Calculated properties

formula, space group, system, theory, remark, isotropic component of the aluminum-27 hyperfine interaction [MHz], axial part b of the aluminum-27 hyperfine interaction (A∥ = A_iso + 2b) [MHz]
wurtzite AlN, P6_3mc, "Na-on-Al substitution, charge -1, spin 1/2, about Cs symmetry, nucleus: Al with 4 N at 1.87 to 1.88 Å, 1.88 Å from the atom with the most spin, mean of 2 alike", DD-PBE0 on HSE06 geometries, the isotropic part lacks core polarization, -28.5, 1.00
α-Al2O3, -, "Co interstitial defect, charge +2, spin 3/2, about Ci symmetry, nucleus: Al with 6 O at 1.83 to 2.03 Å, 3.7 Å from the atom with the most spin, mean of 2 alike", DD-PBE0 on HSE06 geometries, the isotropic part lacks core polarization, 0.94, 0.47